Calculated properties

Within PBE barriers and bonds in kinetic Monte Carlo, Al deposited on Al(100) at 235 K at a rate of 0.1 ML/s is found to have a base-10 logarithm of the areal density of islands in cm⁻² of 12.92 and a bare seed fraction at 1 ML of 3.03 %.

Within PBE barriers and bonds in kinetic Monte Carlo, Pd deposited on Pd(100) at 385 K at a rate of 0.5 ML/s is found to have a base-10 logarithm of the areal density of islands in cm⁻² of 13.02 and a bare seed fraction at 1 ML of 13.8 %.

Au on Pd(100) at +2% strain, at 400 K and 2 ML/s was studied in PBE barriers and bonds in kinetic Monte Carlo, where its base-10 logarithm of the areal density of islands in cm⁻² equals 12.71 and its bare seed fraction at 1 ML equals 3.47 %.